Within HSE06 on r2SCAN geometries, an O atom (bonded to 2 Ga and 1 Zn; 3.98 Å from the defect) at interstitial H (charge -1; as H on metal; nearest metals Zn at 1.7 Å, Ga at 1.7 Å, Zn at 2.5 Å, Ga at 2.9 Å and Ga at 3.1 Å) in amorphous Ga-Zn mixed oxide with a molar Ga-to-Zn ratio of 5:1 (remark: such values missed their lab check; a learned potential made the glass; usually not the lowest form at this charge) is found to have an oxygen-17 quadrupolar coupling C_Q of 6.27 MHz.
Within LAK on r2SCAN geometries, an O atom (bonded to 4 In; 3.91 Å from the defect) at an O vacancy holding one H (charge +1; as H on metal; the missing O was bonded to 3 In and 1 Ga; nearest metals In at 2.1 Å, Ga at 2.2 Å, In at 2.2 Å, In at 2.5 Å and In at 3.4 Å) in amorphous In-Ga mixed oxide with a molar In-to-Ga ratio of 3:1 (remark: such values missed their lab check; a learned potential made the glass) is found to have an oxygen-17 quadrupolar coupling C_Q of -1.22 MHz.
An O atom (bonded to 2 Ga and 1 Zn; 3.90 Å from the defect) at an O vacancy holding one H (charge +1; as H on metal; the missing O was bonded to 2 Ga and 1 Zn; nearest metals Zn at 1.9 Å, Ga at 2.0 Å, Ga at 3.1 Å, Zn at 3.3 Å and Zn at 3.5 Å) in amorphous Ga-Zn mixed oxide with a molar Ga-to-Zn ratio of 1:1 was studied in HSE06 on r2SCAN geometries (remark: such values missed their lab check; a learned potential made the glass), where its oxygen-17 quadrupolar coupling C_Q equals 5.16 MHz.
An O atom (bonded to 1 Ga and 3 Zn; 3.06 Å from the defect) at an O vacancy (charge +2; the missing O was bonded to 1 In and 3 Zn; nearest metals Zn at 2.0 Å, Zn at 2.0 Å, In at 2.4 Å, Zn at 2.5 Å and Zn at 2.9 Å) in amorphous In-Ga-Zn oxide (In:Ga:Zn = 1:3:6) was studied in r²SCAN (remark: such values missed their lab check; a learned potential made the glass), where its oxygen-17 quadrupolar coupling C_Q equals -2.38 MHz and its asymmetry parameter η of the electric field gradient tensor equals 0.21.